Simulation summary

Cd1 F6 Li1 Sb1 in P312, #149 was studied in r2SCAN, where its volume equals 13.7 Å^3/atom. Within r2SCAN, Au3 Mg2 Sc1 in P4/mmm, #123 is found to have an electric field gradient V$_{zz}$ at Sc of -0.56 ×10²¹ V/m², a Sc-site field-gradient asymmetry parameter of 0.00, a magnitude of C$_Q$(Sc) of 2.97 MHz, a highest Sc NQR frequency of 0.636 MHz, an electric field gradient V$_{zz}$ at Mg of 0.05 ×10²¹ V/m² and a Mg-site field-gradient asymmetry parameter of 0.00.